Simulation summary

We ran r2SCAN meta-GGA on Ti$_4$Ta$_4$C$_7$N [I$\bar{4}$2m] (middle pair) and found that its shortest distance between the two N atoms is 4.335 Å.
We ran r2SCAN meta-GGA on Hf$_8$Zr$_2$C$_7$N [P1] (dopants on nearby sites) and found that its shortest distance between the two N atoms is 3.238 Å.
We ran r2SCAN meta-GGA on Mg2Ac4Ni2O11N [P4/mmm] (middle pair) and found that its shortest distance between the two N atoms is 3.656 Å.
When WV$_2$O$_5$N [Cmm2] (dopants on nearby sites) is calculated with r2SCAN meta-GGA, the shortest distance between the two N atoms is 2.580 Å.